Calculated properties

At the LAK ΔSCF on r2SCAN geometries level, a Zn atom (with a share of the trapped electrons; neighbours O at 1.94, 1.99 and 1.99 Å; nearest metal In at 2.58 Å; 2.2 Å from the defect) at an O vacancy holding one H (charge -1; as H on metal; the missing O was bonded to 1 In and 3 Zn; nearest metals In at 1.4 Å, Zn at 2.2 Å, Zn at 2.4 Å, Zn at 3.0 Å and In at 3.2 Å) in InGaZnO4 (amorphous) (remark: not checked against measurements; a learned potential made the glass; metals trap two of the electrons, and in HSE06 such forms are almost never as stable as charge +1; includes a lasting rearrangement of the glass; without the cell's charged background, about 0.2 eV higher per unit of positive charge) shows a Zn 2p core-level shift (CLS) from the mean Zn binding energy in the pristine film of -0.65 eV.